First-principles data

formula & symmetry & theory & isochoric specific heat capacity (298 K) [J g⁻¹ K⁻¹] \\
\hline
AgAsO2 & C2 & r2SCAN & 0.378 \\
PtGeSe4 & C2/m & r2SCAN+rVV10 & 0.242 \\
chalcopyrite BeGeN2 & - & r2SCAN & 0.527 \\
Ba3Hf2TiO9 (barium hafnium titanium oxide) & P-3m1 & r2SCAN & 0.322 \\